Calculated properties

With r2SCAN+rVV10, we obtain for tetragonal RbK2OBr (P4/mmm) an average volume per atom of 28.9 Å^3/atom. Calculations on YSc4Al2 (R-3m) with DFT (r2SCAN) yield a plasma frequency of 1.80 eV, a √⟨v_F²⟩ of 1.85 ×10⁵ m/s, an interconnect figure of merit ρλ of 30.1 ×10⁻¹⁶ Ω m², a lowest free-carrier plasma energy of 1.36 eV, a maximum plasma frequency of 1.98 eV and a ρ × λ (best axis) of 24.1 ×10⁻¹⁶ Ω m².